Q: What does DFT (r2SCAN) give for ordered In0.5Ga0.5P0.5Sb0.5 (space group Cm, monoclinic)?
A: The lattice parameter along the a axis is 14.11 angstrom, the cell length b is 4.248 angstrom, the cell length c is 7.361 angstrom, the calculated density is 5.157 g/cc, the mean nearest-neighbour (NN) spacing is 2.494 angstrom and the conventional-cell β is 100.1 degrees.

Q: What does DFT (PBEsol) give for Cl substituting for Br in EuBrI (space group Pnma) (1 in 8)?
A: The lattice parameter along the a axis is 8.215 angstrom, the cell length b is 4.658 angstrom, the cell length c is 9.531 angstrom, the ⟨d⟩ from the doped site to its 4 NNs is 3.008 angstrom and the ΔV_atom/V_atom is -0.889 %.

Q: What does r2SCAN+D3(BJ) give for Pt5PdS12 (space group C2/m, monoclinic)?
A: The lattice parameter along the a axis is 6.120 angstrom, the cell length b is 10.60 angstrom, the cell length c is 10.78 angstrom, the calculated density is 7.091 g/cc, the mean nearest-neighbour (NN) spacing is 2.384 angstrom and the conventional-cell β is 100.9 degrees.

Q: What does DFT (r2SCAN) give for SrPd2Au4 (space group I4/mmm, tetragonal)?
A: The lattice parameter along the a axis is 7.029 angstrom and the cell length c is 5.432 angstrom.